Within LDA, PtAuSb₂ in P3̄m1 (on the lattice of PtAuBi2) is found to have a calculated band gap of 0.00 eV.
Within rVV10, Co3NiSe4S4 in C2/m is found to have a volume of 17.4 Å³ per atom.
Mg5Pd4Co in P4/mmm was studied in PBEsol, where its density of states within about 0.2 eV of the Fermi level equals 0.461 states/eV per atom.
Cu4HfZrSe6 in Pm (+1.6% uniaxial strain along [010]) was studied in MN15, where its calculated smallest direct gap equals 2.820 eV.